Calculated properties

hexagonal LaAuPb (P63mc)
functional: PET-OMAD-S (machine-learned potential)
elastic stiffness coefficient c44: 37.88 GPa
Poisson's ratio (Hill): 0.317
longitudinal wave speed c_L in a polycrystal: 2.899 km s⁻¹
aggregate shear-wave velocity V_S: 1.501 km s⁻¹
Debye temperature derived from elastic moduli: 168.0 K

tetragonal In2B2P3As (P-4m2)
functional: HSE12s
lowest ω_opt(Γ) (< 0 if imaginary): 39.00 1/cm

RbKTl2S2 (Pm)
functional: r2SCAN
direction-averaged optical dielectric constant: 5.078
n_avg (long-wavelength limit, mean over directions): 2.253

monoclinic ordered Cd0.4Hg0.6S0.2Te0.8 (Cm)
functional: MACE-MPA-0 (machine-learned potential)
ΔH_f: -0.30 eV/atom

SbCu (P63/mmc)
functional: r2SCAN
N(E) within ~0.2 eV of E_F: 0.417 states/eV per atom
mean Fermi velocity ⟨v_F⟩: 8.030 10⁵ m/s
direction-averaged Drude plasma frequency: 7.710 eV
Drude plasma frequency for light polarized in the basal plane: 7.560 eV
unscreened plasma frequency along c: 8.001 eV
⟨ρλ⟩ (orientational average): 8.548 10⁻¹⁶ Ω m²

monoclinic lead chloride (P21/m), +1% equibiaxial strain in (100)
functional: rMGGAC
calculated E_g^dir: 4.430 eV
lab value: unstrained PbCl2 (orthorhombic, Pnma): band gap = 4.86 eV (5 K, from n=1 and n=2 excitons, assumed hydrogenic, exciton series)

cubic MgLu3O (Pm-3m)
functional: PBEsol
Poisson's ratio (Hill): 0.220
longitudinal wave speed c_L in a polycrystal: 4.067 km s⁻¹
aggregate shear-wave velocity V_S: 2.436 km s⁻¹
Debye temperature derived from elastic moduli: 295.1 K

tetragonal ordered Mg0.75Zn0.25ZrBi (I4mm)
functional: rev-vdW-DF2
remark: doubtful: it includes the strain energy of another functional's geometry
ΔH_f: -0.36 eV/atom